At the r2SCAN+rVV10 level, a single Co atom adsorbed at a close-packed step of Ir(100) shows an adatom energy at the step bottom relative to the terrace of -0.246 eV.